Computed values

Formula  Case  Theory  Remark  Integrated s spin density within the atom's PAW sphere [electrons]  p spin population ρp inside the atom's PAW sphere [electrons]  Local d spin magnetization in the PAW sphere [electrons]
amorphous InGaZnO4 of low density (5.24 g/cm³)  In atom (neighbours O at 1.98, 2.06, 2.11 and 2.20 Å; nearest metal Ga at 3.34 Å; 4.55 Å from the defect) at an O vacancy (charge +1; the missing O was bonded to 2 Ga and 2 Zn; nearest metals Ga at 1.7 Å, Ga at 1.9 Å, Zn at 2.5 Å, Zn at 3.3 Å and Zn at 3.7 Å)  r2SCAN  a learned potential made the glass; this form is never the stable one in HSE06  0.003  0.001  0.000